Computed values

At the HSE06 (partly with r²SCAN force constants) + T-matrix and Boltzmann transport level, an interstitial oxygen atom (O_i) in 4H-SiC (space group P6_3mc) (4H, q = -2, without phonon-carrier scattering, isotropic average) (remark: the same calculation in r2SCAN missed its lab check on dopants that give free carriers; the defect's scattering is probably a little low) shows a defect concentration nd that lowers κL by 10% at 300 K of 1.2e+19 cm⁻³ and a defect concentration nd that lowers κL by 50% at 300 K of 1.9e+20 cm⁻³. At the HSE06 (partly with r²SCAN force constants) + T-matrix and Boltzmann transport level, oxygen-site arsenic (As_O) in corundum-type Ga2O3 (-1 charge state, excluding phonon scattering by free carriers, isotropic average) (remark: the same calculation in r2SCAN missed its lab check on dopants that give free carriers; the defect's scattering is probably a little low) shows a defect concentration nd that lowers κL by 10% at 300 K of 1.9e+19 cm⁻³ and a defect concentration nd that lowers κL by 50% at 300 K of 3.5e+20 cm⁻³. At the r²SCAN + T-matrix and Boltzmann transport level, Ge on Al's site in zinc-blende AlAs (space group F-43m) (charge +1, no free-carrier scattering) (remark: this method missed its lab check on dopants that give free carriers; the defect's scattering is probably a little low) shows a defect concentration nd that lowers κL by 10% at 300 K of 1.2e+19 cm⁻³ and a defect concentration nd that lowers κL by 50% at 300 K of 1.7e+20 cm⁻³. According to r²SCAN + T-matrix and Boltzmann transport, an interstitial aluminum atom (Al_i) in diamond (C) (charge state +2, 1 unpaired electron, free-carrier scattering neglected) (remark: this method missed its lab check on dopants that give free carriers; leaves out scattering by the defect's spin or reorientation) has a defect concentration nd that lowers κL by 10% at 300 K of 1.3e+18 cm⁻³ and a defect concentration nd that lowers κL by 50% at 300 K of 1.6e+19 cm⁻³.